{"formula": "AgF4La(11-20) slab", "sg": "R-3m, no. 166", "case": "t_film = 4.1 Å", "xc": "HSE06@PBE", "ionization energy [eV]": 8.06}